DFT results

When Sn on Hf's site next to Sn on Hf's site in monoclinic HfO2 (space group P21/c) (in its lowest form at each charge) is calculated with DD-r2SCAN (remark: not checked against measurements), the lowest eigenvalue of the elastic dipole tensor in charge state 0 (positive for lattice expansion) is -4.1 eV, the intermediate eigenvalue of the elastic dipole tensor in charge state 0 (positive for lattice expansion) is -1.9 eV and the largest principal value of the elastic dipole tensor in charge state 0 (positive for lattice expansion) is 4.1 eV.

When the complex formed by B at the Ga position and Be at the Ga position (B_Ga–Be_Ga) in GaN (lowest-energy structure taken separately for each charge) is calculated with DD-r2SCAN (remark: not checked against measurements), the lowest eigenvalue of the elastic dipole tensor in charge state 0 (positive for lattice expansion) is -23.1 eV, the intermediate eigenvalue of the elastic dipole tensor in charge state 0 (positive for lattice expansion) is -23.0 eV and the largest principal value of the elastic dipole tensor in charge state 0 (positive for lattice expansion) is -14.4 eV.

When the complex formed by Ge at the Al position and Mg at the Al position (Ge_Al–Mg_Al) in α-Al2O3 (lowest-energy structure taken separately for each charge) is calculated with HSEsol (remark: the pair may not be bound; not checked against measurements), the lowest principal value of the elastic dipole tensor for q = -2, E_F = E_VBM (positive = expansive) is 9.7 eV, the intermediate principal value of the elastic dipole tensor (positive = expansive) for charge state -2, Fermi level at the VBM is 35.9 eV and the largest elastic dipole eigenvalue at charge -2, Fermi energy at the valence-band maximum (positive if the lattice expands) is 39.4 eV.

We ran HSE06 hybrid DFT on the complex formed by Be at the Si position and Be at the Si position (Be_Si–Be_Si) in 4H-SiC (lowest-energy structure taken separately for each charge) (remark: not checked against measurements) and found that its lowest principal value of the elastic dipole tensor for q = -1, E_F = E_VBM (positive = expansive) is -5.4 eV, its intermediate principal value of the elastic dipole tensor (positive = expansive) for charge state -1, Fermi level at the VBM is -1.3 eV and its largest elastic dipole eigenvalue at charge -1, Fermi energy at the valence-band maximum (positive if the lattice expands) is 5.6 eV.

We ran HSE06 hybrid DFT on the complex formed by Li at the Ga position and S at the O position (Li_Ga–S_O) in beta-Ga2O3 (space group C2/m, #12) (lowest-energy structure taken separately for each charge) (remark: not checked against measurements) and found that its lowest principal value of the elastic dipole tensor for q = +2, E_F = E_VBM (positive = expansive) is 5.9 eV, its intermediate principal value of the elastic dipole tensor (positive = expansive) for charge state +2, Fermi level at the VBM is 14.5 eV and its largest elastic dipole eigenvalue at charge +2, Fermi energy at the valence-band maximum (positive if the lattice expands) is 28.8 eV.